α-cristobalite SiO2(101) at a single-silanol coverage of 4.9 groups/nm², etch step (*O)SnF3 + H2O(g) → *OH + SnF3(OH)(g) (H2O breaking the last Sn-O back bond; once the site has reacted with 2 HF; Sn in place of the reacting Si atom; the site also has a dative bond to *OH), 1.63 nm² surface cell by r2SCAN+rVV10 (remark: this method missed its lab check on barriers; a higher saddle may lie on the way; other bonds change too; the saddle may be that of another motion) -> activation energy Ea with respect to the adsorbed reactant state 0.94 eV, ETS (relative to separated reactants) -0.11 eV, reverse activation energy from an intermediate 0.49 eV
Ge(110) with a monolayer of H (one on each outermost Ge atom), etch step (*Ge)(*GeH)2Ge(OH) + HF(g) → (*Ge)(*GeH)GeF(OH) + *GeH2 (HF breaking the Ge-Ge chain bond), 1.36 nm² surface cell by HSE06-D3(BJ)//r2SCAN+rVV10 (remark: r2SCAN+rVV10 missed its lab check on barriers) -> activation energy Ea with respect to the adsorbed reactant state 2.36 eV, ETS (relative to separated reactants) 1.83 eV, Ea,rev 1.20 eV
Si(110) with a monolayer of H (one on each outermost Si atom), etch step (*Si)(*SiH)2Si• + BCl3(g) → (*Si)(*SiH)2SiCl + BCl2(g) (the dangling bond taking Cl from BCl3), 1.25 nm² surface cell by HSE06-D3(BJ)//r2SCAN+rVV10 with a CCSD(T) cluster correction (remark: this method missed its lab check on barriers; semilocal DFT tends to lower or remove radicals' barriers) -> activation energy Ea with respect to the adsorbed reactant state 1.14 eV, ETS (relative to separated reactants) 0.82 eV, E(TS) − E(adsorbed products) 0.22 eV, overall energy barrier (largest increase from any state to a subsequent one, including desorption) 1.18 eV